DFT results

[optB88-vdW] WC-type WN: N(E) within ~0.4 eV of EF = 0.523 states/eV per atom
[HSE] Pt2CuIn4 (R-3m), (11-20) surface plane, 4.3 Å film: theoretical bandgap energy = 0.00 eV
[r²SCAN] ScCrW4 (Cm): N(E) within ~0.4 eV of EF = 0.712 states/eV per atom, enthalpy of mixing ΔH_mix from the C2/m end members ScCr5 and ScW5 = 0.796 meV atom⁻¹
[vdW-DF2] CaMgAg6 (Pmm2), Pb_Ag (site 3 of 4), 1 in 24 (remark: doubtful: the cells may differ in a second way, such as a distortion that only some of them made, so their differences needn't come from the stated change): N(E) within ~0.4 eV of EF = 0.359 states/eV per atom
[AM05] Cd6SSe2Te3 (P-4m2), neutral Cd-on-Te antisite (site 1 of 2), 24-atom cell, from the pure elements (remark: doubtful: it includes the strain energy of another functional's geometry): energy of formation = 3.03 eV
[GGA-PBEsol] Ba3Ti2SnO9 (Cmm2), Ba_Ti⁰, 30-atom cell, from the pure elements: energy of formation = 8.31 eV
[mBEEF] Ga3Al3N5P (Cm), C_N (site 1 of 5), 1 in 15 (remark: doubtful: it includes the strain energy of another functional's geometry): substitutional energy = 2.12 eV
[GGA-PBEsol] TaNb3Pd8 (Immm) (remark: doubtful: it relaxed to a cell whose proportions differ from the given one's by over 8%): cell volume per atom = 15.6 Å³/atom
[HSE] CaAg2TeSe4 (Imma), (110) surface plane, 14.1 Å film: theoretical bandgap energy = 0.00 eV
[rVV10] Hf2VSnS8 (P2/m): min. optical phonon freq. at Γ (imag. as negative) = 45.21 cm^-1
[r²SCAN+SOC] InGa3Al3Sb7 (Imm2), Al_Ga⁰ (site 2 of 3), 28-atom cell, from the pure elements (remark: doubtful: it includes the strain energy of another functional's geometry): energy of formation = -0.07 eV
[PBEsol+DMFT] Y2Co4Si3P (P4mm): maximum PM-phase persistent d-shell moment = 0.245 μ_B, maximum equal-time d-shell moment = 1.380 μ_B
[PBE0] FrMnO6At (P312), Fr_i⁰, 27-atom cell (remark: not the ground state): theoretical HOMO-LUMO gap = 0.038 eV, net magnetic moment of the simulation cell (spin only) = 8 μ_B, maximum site-projected spin moment = 2.658 μ_B
[DFT-LDA] Sc4CdAg (Cmmm) (remark: doubtful: it includes the strain energy of another functional's geometry): enthalpy of mixing ΔH_mix from the I4/mmm end members Sc2Cd and Sc2Ag = 14.20 meV atom⁻¹
[r²SCAN] NbW3MoC5 (P3m1), V_Mo⁰, 40-atom cell: mean outward relaxation of the nearest neighbours around the defect = 0.114 Å, largest displacement of a host atom = 0.146 Å
[GGA-PBEsol] Ta2N (P-31m), Ru_Ta, 1 in 18: substitutional energy = 2.08 eV
[DFT-LDA] Hf4ZrSe10 (C2/m) (remark: doubtful: the gap is so narrow that the bands may be inverted): electron effective mass = 0.42 m_e
[HSE] Ru3PtNi3Ge4 (P3m1), O_i⁰, 33-atom cell, from the pure elements (remark: doubtful: it includes the strain energy of another functional's geometry): energy of formation = -1.83 eV
[MACE-MPA-0 (machine-learned potential)] Hf2Fe2Zn (P4/mbm), Cu_Fe, 1 in 12: substitutional energy = 0.08 eV
[vdW-DF-cx] LaRhNiSnAs (P4/nmm), (100) surface plane, 6.4 Å film (remark: doubtful: it includes the strain energy of another functional's geometry): E_surf = 1.40 J m⁻²
[optB88-vdW] Hg7BiO8 (Cm), close pair (remark: doubtful: it includes the strain energy of another functional's geometry): pair association energy (negative favors association) = 0.325 eV
[DFT-LDA] LiBaAs (P-6m2), Rb_Ba, 1 in 8: theoretical widest DOS gap near the Fermi level EF = 0.593 eV, theoretical HOMO-LUMO gap = 0.000 eV
[r²SCAN] Hf5Pd3 (P4/mmm): lattice parameter a = 3.266 Å, c lattice constant = 14.32 Å
[PET-OMat-S (machine-learned potential)] PtPd2Au (C2/m): C44 = 35.53 GPa, Poisson's ratio from the Hill-averaged bulk and shear moduli = 0.392, isotropic aggregate VP = 3.815 km/s, transverse sound velocity vt of the polycrystalline aggregate = 1.608 km/s, Debye temperature from elastic constants = 215.0 K
[r²SCAN] TiRh5 (Cmmm), (100) surface plane, 7.6 Å film: avg. NN distance rNN = 2.587 Å, slab thickness d between the centres of the outermost atoms = 5.639 Å, minimum atomic pair distance r_min = 2.534 Å
[GGA-PBEsol] ZnIr2Se4 (I41/amd), Sb substituting for Se, 1 in 16: theoretical widest DOS gap near the Fermi level EF = 0.217 eV, theoretical HOMO-LUMO gap = 0.000 eV
[mTASK] YScAgCu (P4mm), (110) surface, 11.9 Å film: N(E) within ~0.2 eV of EF = 0.636 states/eV per atom
[HSE] Sr2CN2F2 (P-3m1): heat of formation = -2.25 eV/atom
[HISS] HfCo2P2 (P-3m1): theoretical bandgap energy = 0.00 eV
[MACE-MPA-0 (machine-learned potential)] Hf6AuAs2 (P-62m): arithmetic mean of the Voigt and Reuss shear moduli = 54.45 GPa, Young's modulus (Voigt–Reuss–Hill average) = 145.3 GPa, C11 = 208.1 GPa, C12 = 125.1 GPa, C13 = 115.3 GPa, C33 = 188.7 GPa
[HSE] AlB2-type HfB2, Nb_Hf, 1 in 8: substitutional energy = 0.82 eV
[LAK] hR24-WB3 (R-3m): N(E) within ~0.4 eV of EF = 0.090 states/eV per atom